LaIrCoSi2 (I-4m2), neutral V(Co) center, 25-site supercell, all Δμ = 0 relative to the elemental phases; DFT (PBEsol); defect formation energy 1.9 eV
Nb4Mo2SiGe3 (Amm2); PET-OMat-S (machine-learned potential); polycrystalline shear wave velocity 3.332 km/s; Debye temperature from elastic wave velocities 436.4 K
NaLiMgTe2 (Cm); PET-MAD-S 1.6+D3(BJ) (machine-learned potential); G_Hill 15.98 GPa; Hill-averaged Young's modulus 39.79 GPa; isotropic Poisson ratio (VRH) 0.245; isotropic aggregate VP 3.529 km/s; polycrystalline shear wave velocity 2.051 km/s; Debye temperature from elastic wave velocities 225.7 K
MgYNiCu (F-43m); rMS-RPBEl; density of states within about 0.4 eV of the Fermi energy 0.659 states/eV per atom
beta-B2O3(010) surface (Cmc2_1), 9.2 Å thick; HISS; calculated lowest direct bandgap 9.592 eV
GeSiC3 (Cm), neutral V(Ge) center (site 1 of 2), 50-site supercell, all Δμ = 0 relative to the elemental phases; DFT (PBEsol) (remark: doubtful: it relaxed to a cell whose proportions differ from the given one's by over 8%); defect formation energy -0.6 eV
Sr3Zr2RuO9 (P4/mmm), Ca(Sr) center (site 1 of 2), 1 in every 6 substituted; r2SCAN+D3(BJ)-ATM; density of states within about 0.4 eV of the Fermi energy 0.131 states/eV per atom; DOS spin polarization near EF -82.06 %; total magnetic moment per cell 4.08 μ_B; largest local spin magnetic moment μ_spin 1.264 μ_B
eulytite (Bi4Si3O12), Cu(Si) center, 1 in every 6 substituted; LDA+U (remark: doubtful); total magnetic moment per cell 0.478 μ_B; largest local spin magnetic moment μ_spin 0.050 μ_B